At the PBEsol level, lithium nitridoferrate(III) (space group Ibam) shows a net magnetic moment μ of 0.00 μ_B/atom.

According to r2SCAN+rVV10, ordered TlI0.25Cl0.75 (space group R3m) has a net magnetic moment μ of 0.00 μ_B/atom.

At the r2SCAN+rVV10 level, PbTlF3 (space group R-3c) shows a net magnetic moment μ of 0.00 μ_B/atom.

At the r2SCAN level, chromic arsenate (space group P21/c) shows a net magnetic moment μ of 0.00 μ_B/atom.